Calculated properties

When a C atom (in C12H29N3Ta; bonded to 2 H, N and C; one of 4 alike) of the adsorbed product of the step O-H* + Ta(NtBu)(NEt2)3 → O-Ta(NtBu)(NEt2)2* + HNEt2 on hydroxylated monoclinic HfO2(001) surface (7.6 bridging OH/nm²) (0.95 nm⁻² coverage) is calculated with PBEsol ΔSCF on r2SCAN+rVV10 geometries (remark: not checked against measurements; the product may have lower forms), the core-level C 1s binding-energy shift (relative to C bonded to 2 H, N and C in gaseous Ta(NtBu)(NEt2)3, a mean over 6 such atoms) is -0.50 eV. We ran r2SCAN+rVV10 on the etch step (*O)SiF3 + ClF3(g) → *OClF2 + SiF4(g) (ClF3 breaking the last Si-O back bond; once the site has reacted with 2 HF) on α-cristobalite SiO2(101) with 4.9 F per nm² (1.63 nm² cell) (remark: other bonds change too; the saddle may be that of another motion) and found that its zero-point energy term ΔZPE in the reaction barrier from the adsorbed state is 0.01 eV and its ΔZPE (separated reactants → TS) is 0.03 eV.